Computed values

[DFT-r2SCAN] Ni12Zn4B (Im-3m): magnetic moment = 0.23 μB/atom
[DFT-r2SCAN] Ni2Cu7Be8Pb (P4/nmm): density = 7.17 g/cm³, energy above competing phases = 35 meV/atom, cohesive energy = 4.02 eV/atom, states at Fermi level = 0.32 per eV per atom
[DFT-r2SCAN] Co3Pt (P2/m): largest atomic moment = 2.05 μB, magnetisation = 1.45 T, size of the spin polarisation at Fermi level = 61 % [observed: Co3Pt (phase not stated): saturation magnetisation = 1.382 T (chemically ordered)]
[DD-RSH-CAM] BeB2ON2 (Cmc21): calculated excess of the least direct gap over the band gap by DD-RSH-CAM = 0.00 eV
[DFT-r2SCAN] Ca4Ga7AlO16 (Pm): formation energy = -2.54 eV/atom
[DFT-r2SCAN] CaSc8SiS10 (P-1): bulk modulus = 72 GPa
[DFT-r2SCAN] rock-salt ThC (Fm-3m): magnetic moment = 0.00 μB/atom
[DFT-r2SCAN] Ac2Sn2O7 (Fd-3m): electronic permittivity by r2SCAN = 4.12
[DFT-r2SCAN] SrLaRu2O6(110) (Pmn21): surface energy = 1.51 J/m2
[DFT-HSE06] Sr8O7(O2) (R-3m): calculated band gap = 4.65 eV
[an estimate of Ce³⁺'s light (r2SCAN+U ΔSCF and a learned potential's force constants)] GdInBr6 (C2): estimated Stokes shift of Ce³⁺ = 0.45 eV, estimated width of each of Ce³⁺'s two emission bands at 300 K = 258 meV
[DFT-r2SCAN] Ta2O5 (Pmmn): formation energy = -3.08 eV/atom [observed: Ta2O5 (phase not stated): formation enthalpy = -2047 kJ/mol, or -3.0308 eV/atom (298 K)]